Compound & Space group & System & Method & Remark & Result \\
\hline
monoclinic ZrO2 & P21/c, no. 14 & hydrogen interstitial defect paired with aluminum at the zirconium position (H_i–Al_Zr), charge -1, spin 1/2, about C1 symmetry, nucleus: Zr with 7 O at 2.03 to 2.31 Å, 3.92 Å from the atom with the most spin & r2SCAN on HSE06 geometries & not checked against measurements; this charge is never the stable one & quadrupolar coupling constant of ⁹¹Zr -31.5 MHz \\
HfZrO4 & Pc, no. 7 & lanthanum at the zirconium position paired with fluorine at the oxygen position (La_Zr–F_O), polar orthorhombic phase, Hf and Zr in alternate (001) planes, charge +1, spin 1/2, on the O site with 2 Hf and 1 Zr at a mean 2.11 Å, about C1 symmetry, nucleus: Zr with 7 O at 2.02 to 2.29 Å, 2.12 Å from the atom with the most spin & HSE06 & a lower, rearranged state exists & quadrupolar coupling constant of ⁹¹Zr 41.3 MHz; EFG asymmetry parameter η 0.68; local spin population from Voronoi analysis -0.013 electrons; s-orbital spin population in the atom's PAW sphere -0.003 electrons; d-projected spin magnetization within the atom's PAW sphere -0.010 electrons \\